{"compound": "cubic MgIrPtZn", "space_group": "F-43m", "method": "MACE-MPA-0 (machine-learned potential)", "bulk modulus B [GPa]": 162}
{"compound": "In2GeS", "space_group": "I-42d", "method": "MACE-MPA-0 (machine-learned potential)", "bulk modulus B [GPa]": 48}
{"compound": "rhombohedral Pb3Cd2S2Se3", "space_group": "R3m", "method": "HSE06", "calculated minimum direct energy gap [eV]": 1.217, "m_h* (harmonic average over directions) [mₑ]": 0.496}
{"compound": "tetragonal SrPtGe3", "space_group": "I4mm", "system": "external pressure of 5 GPa", "method": "r2SCAN", "lowest zone-centre optic mode frequency (negative when imaginary) [1/cm]": 97.73}